Simulation summary

## MnMoTeO₆ (No. 18)
r2SCAN+U+rVV10 results
minimum of the donor d character at the valence band edge and the acceptor d character at the conduction band edge: 48 %

## Pb₂CoWO₆ (No. 12)
r2SCAN+U results
minimum of the donor d character at the valence band edge and the acceptor d character at the conduction band edge: 52 %

## FeMoO₄ (No. 2)
r2SCAN+U results
minimum of the donor d character at the valence band edge and the acceptor d character at the conduction band edge: 64 %

## CsMnNbO₄ (No. 82)
r2SCAN+U results
minimum of the donor d character at the valence band edge and the acceptor d character at the conduction band edge: 2 %